Computed values

* Ta5Ni4P4 [P-1]: HISS average DOS within approximately ±0.4 eV of the Fermi level 0.236 states/eV per atom
* C3Si2Ti [P3m1]: vdW-DF3-opt1 electron effective mass m* 0.84 m0
* BaCa3Se4 [P4/mmm], neutral Ba vacancy, 32-atom cell: r2SCAN meta-GGA average outward relaxation of the first-neighbor shell around the defect -0.051 Å, maximum host-atom displacement Δr_max 0.082 Å
* BBaPd4 [Pnma], neutral V_Ba defect, 24-atom cell, μi = μi(pure element): HSE06 hybrid DFT (remark: doubtful: it includes the strain energy of another functional's geometry) formation energy 3.52 eV
* CuNiZr2 (010) surface [P21/m], 8.3 Å slab: r2SCAN+rVV10 E_surf 2.21 J m-2
* I3Li2Tl [P-4m2], neutral V_I defect (4-fold site), 48-atom cell, μi = μi(pure element): GGA-PBEsol formation energy 3.57 eV
* AgAlS4Zn2 [I-42m]: HSE06 hybrid DFT hole eff. mass (directional harmonic avg.) 0.698 m0
* AlGaIn2S3Se, two-dimensional crystal: TPSS (remark: doubtful) hole eff. mass (directional harmonic avg.) 3.279 m0
* CoAl3 [P63/mmc]: MEAM (force field) C44 35.22 GPa, Poisson's ratio (Voigt–Reuss–Hill average) 0.328, longitudinal sound speed in the polycrystalline material 6.282 km s⁻¹, transverse sound velocity vt of the polycrystalline aggregate 3.180 km s⁻¹, θD from the mean sound velocity 435.3 K
* MgMo3S4 [P-1], Sc_Mg defect, 1/4 substitution: HSE06 hybrid DFT computed largest gap near EF 1.080 eV, computed HOMO-LUMO energy gap ΔEHL 0.452 eV, M_tot per cell 1 μ_B, highest spin moment of any atom 0.375 μ_B
* CoGa4Ir2 [R-3m], Rh_Ir defect, 1/8 substitution: HSE03 average DOS within approximately ±0.4 eV of the Fermi level 0.418 states/eV per atom
* Y3Cu4Si2 [C2/m]: r2SCAN meta-GGA volume 18.5 A^3/atom